Calculated properties

| Crystal | Space group | Method | Remark | Result | measured |
|---|---|---|---|---|---|
| LaCu2Sn | P63/mmc | r2SCAN | - | field gradient Vzz (La) 2.04 ×10²¹ V/m²; field gradient's asymmetry (La) 0.00; quadrupole coupling size (La) 10.2 MHz; highest NQR line (La) 2.18 MHz; field gradient Vzz (Cu) 0.82 ×10²¹ V/m²; field gradient's asymmetry (Cu) 0.00 | - |
| Hf₄PdPt | P4/mmm | r2SCAN | metallic, and in good metals electrons carry most of the heat | electronic thermal conductivity by Wiedemann Franz at 300 K 44 W/(m K); bulk over shear modulus 2.43; longitudinal sound speed 4.01 km/s; transverse sound speed 2.07 km/s; mean sound speed 2.32 km/s; Debye temperature 257 K; minimum lattice thermal conductivity 0.63 W/(m K) | - |
| La₄Ir₂Au | Pnma | r2SCAN | - | formation energy -0.82 eV/atom | - |
| Sc2Ru3Ir | P63/mmc | r2SCAN | - | width of hyperbolic range 0.00 eV; mean interband ε2 from 800 to 2500 nm 47 | - |
| SrCuSF | P4/nmm | r2SCAN | - | quadrupole coupling size (Cu) 2.43 MHz; highest NQR line (Cu) 1.22 MHz; field gradient Vzz (S) -0.45 ×10²¹ V/m²; field gradient's asymmetry (S) 0.00; quadrupole coupling size (S) 0.748 MHz; highest NQR line (S) 0.374 MHz | - |
| Ag₂Au₉Ga₄ | P3̄m1 | r2SCAN | - | volume 18.0 Å³/atom | - |
| CaPd₄Bi | F4̄3m | r2SCAN | - | interband ε2 (0.5 eV) 122; interband ε2 (0.75 eV) 48; interband ε2 (1 eV) 26; interband ε2 (1.25 eV) 22; interband ε2 (1.5 eV) 21; interband ε2 (2 eV) 25 | - |
| cubic calcium metasilicate perovskite | - | r2SCAN | - | bulk modulus 244 GPa | bulk modulus = 236 GPa (perovskite, X-ray diffraction compression) |
| CsPN₂ | C2/c | HSE06 | - | calculated least direct gap 4.71 eV; calculated band gap with spin-orbit coupling 4.72 eV | - |
| LaPd₂Au₄ | I4/mmm | r2SCAN | - | shear modulus 35.4 GPa; Young's modulus 97.3 GPa; Poisson ratio 0.38; density 14.1 g/cm³; hydrostatic bulk modulus 130 GPa; universal anisotropy index 0.89 | - |
| SrIn₇ | Fm3̄m | r2SCAN | - | nearest neighbours (In–In) 3.38 Å; nearest neighbours (Sr–In) 3.38 Å | - |
| Sr2PdSi3 | P6/mmm | r2SCAN | - | shear modulus 44.7 GPa; Young's modulus 110 GPa; Poisson ratio 0.23; density 4.39 g/cm³; hydrostatic bulk modulus 65.7 GPa; universal anisotropy index 0.41 | - |
| TaO2 | P21/c | r2SCAN | - | elastic constant (C11) 387 GPa; elastic constant (C12) 212 GPa; elastic constant (C13) 190 GPa; elastic constant (C22) 330 GPa; elastic constant (C23) 190 GPa; elastic constant (C33) 407 GPa | - |
| K4La3US8 | R-3m | r²SCAN+rVV10 | - | hole mass (in the ab plane) 2.2 m_e | - |
| C₁₀H₁₀N₆O | C2/c | r²SCAN+rVV10 | - | mean Bader basin volume (C) 9.3 Å³; mean Bader basin volume (H) 4.8 Å³; mean Bader basin volume (O) 22.2 Å³; mean Bader basin volume (N) 13.4 Å³ | - |
| SrTcMnP₂ | I4̄m2 | r2SCAN | - | volume 18.6 Å³/atom | - |